Computed values

When a Si atom (bonded to 1 F at 1.62 Å, 1 O at 1.62 Å and 2 Si at 2.32 to 2.35 Å; bonded to the added F; 1.1 Å into the Si from the interface) at a regular Si-Si bond with added F (charge 0; spin moment 1 μB; 0.9 Å into the Si from the interface) in a stack of Si₄O₅N₂ film on the Si(001) substrate is calculated with PBEsol ΔSCF on HSE06 geometries (remark: atoms' shifts narrowly missed their lab check; one small model of the interface; a bond of the stack has broken; the frozen core made Si's shifts 12% too large in test molecules), the Si 2p core-level shift in the initial-state approximation, relative to the average for atoms inside the silicon in the absence of the defect is 1.02 eV and the final-state component of the Si 2p CLS (vs. defect-free Si interior average) is 0.68 eV.